First-principles data

Si₄CSn₃ (R3m, rhombohedral), P = 3 GPa by TPSS → calculated electronic band gap 0.00 eV
Zr₃Pt₂NiGe₃ (P3m1, trigonal), (112̄0) biaxial strain, ε = +0.5% by r²SCAN → mh* (harmonic average over directions) 0.480 m0, energy difference ΔE with respect to the unstrained lattice 0.777 meV per atom, mean in-plane stress σ∥ (positive = tensile) 1.320 GPa
PtO₂ (Pa3̄, cubic) by MS2 (remark: doubtful: so small a gap may close between the k-points) → energy at which optical absorption first reaches 10 per micrometre 1.761 eV, power reflection coefficient at 589 nm 32.22 %, refractive index at a wavelength of 589 nm 3.483, k (589 nm) 0.676, refractive index at a wavelength of 193 nm 1.518, k (193 nm) 2.286
C8H6O2 (P21/c) by HSE06+D3 → calculated electronic band gap 3.80 eV